First-principles data

LaHfNbO6 in P-31c, #163 by r²SCAN → static permittivity 29.2
FrInS2 in C2/c, #15 by r²SCAN → static permittivity 8.7
ilmenite-type ZnGeO3 in R-3 by r2SCAN+D3(BJ)-ATM → static permittivity 13.8
aluminium telluride in Cc, #9, at 1 GPa by GGA-PBEsol → static permittivity 11.7
CuScGeS4 in I-4, #82 by GGA-PBEsol → static permittivity 10.5
LN-type zinc metatitanate, -1.5% uniaxial strain along [0001] by GGA-PBEsol → static permittivity 39.1; vs measured: unstrained ZnTiO3 (R-3): static permittivity = 19 (microwave dielectric resonator)
Ba2SrPbSe4 in P2/m, #10 by GGA-PBEsol → static permittivity 19.8
TiGeO4 in I-4m2, #119, -3.6% biaxial strain in the (110) plane, other dimensions held by GGA-PBEsol → static permittivity 15.5